Computed values

formula, system, method, remark, result
amorphous In-Ga-Zn oxide (In:Ga:Zn = 1:4:1), "O atom (of a hydroxyl; neighbours Ga at 1.87 Å (which has 4 O), Ga at 2.15 Å (5 O), In at 2.34 Å (6 O); H at 0.995 Å; 1.0 Å from the defect) at interstitial H (charge +1; as a hydroxyl; nearest metals Ga at 2.2 Å, Zn at 2.4 Å, Ga at 2.7 Å, In at 2.8 Å and In at 2.9 Å), 1 eV broadening, energy scale calibrated to ZnO's measured peak", r2SCAN with half a core hole, such values missed their lab check; a learned potential made the glass, onset of the O K-edge absorption (where the cross-section reaches 0.25 Mb) 534.25 eV; centroid of the O K-edge absorption (over 528 to 548 eV) 540.45 eV; peak energy of the O K-edge absorption (1st of 4 peaks) 536.5 eV; peak energy of the O K-edge absorption (2nd of 4 peaks) 539.0 eV; peak energy of the O K-edge absorption (3rd of 4 peaks) 541.4 eV; peak energy of the O K-edge absorption (4th of 4 peaks) 544.4 eV
amorphous In-Ga oxide (In:Ga = 1:5), "O atom (neighbours Ga at 1.84 Å (which has 5 O), Ga at 1.98 Å (5 O), In at 2.07 Å (6 O)), defect-free, quenched sample 1, 1 eV broadening, energy scale calibrated to ZnO's measured peak", r2SCAN with a full core hole, such values missed their lab check; a learned potential made the glass, onset of the O K-edge absorption (where the cross-section reaches 0.25 Mb) 532.12 eV; centroid of the O K-edge absorption (over 528 to 548 eV) 538.86 eV; peak energy of the O K-edge absorption (1st of 4 peaks) 533.9 eV; peak energy of the O K-edge absorption (2nd of 4 peaks) 536.0 eV; peak energy of the O K-edge absorption (3rd of 4 peaks) 540.4 eV; peak energy of the O K-edge absorption (4th of 4 peaks) 541.9 eV
"GaN in the flat-layer P6_3/mmc-type hexagonal structure (planarity imposed), with Be on 4.17% and Ge on 4.17% of cation sites", "stress-free, one quasi-random Ga44Be2Ge2N48 cell", HSE06 on r2SCAN+rVV10 geometries, not checked against measurements, highest filled level relative to the wurtzite phase's (aligned at the anions) 0.45 eV; lowest empty level relative to the wurtzite phase's (aligned at the anions) -0.06 eV
AlI3* → AlI2* + I* step on Al/Ni-terminated NiAl(110) carrying 2.4 preadsorbed acetylacetonate (acac) ligands per nm², "1.64 nm² cell, acac: acetylacetonate", harmonic transition-state theory on RPBE//rev-vdW-DF2, "it may split as it lands; the saddle has no imaginary mode on a rigid slab; DFT didn't follow the whole path; may be too fast, as any rise to the separated fragments isn't counted; the reactant is unbound in this method, so this means little", log10 of the forward rate constant in s⁻¹ (200 °C) 11.9; log10 of the forward rate constant in s⁻¹ (300 °C) 11.9; log10 of the forward rate constant in s⁻¹ (400 °C) 12.0